{"compound": "amorphous InGaZnO4 of low density (5.53 g/cm³)", "system": "O atom (bonded to 1 In, 1 Ga and 1 Zn at 1.79 to 2.06 Å), defect-free, quenched sample 7", "method": "HSE06 on r²SCAN geometries", "remark": "such values missed their lab check; a learned potential made the glass", "NQCC C_Q for ¹⁷O [MHz]": 5.50}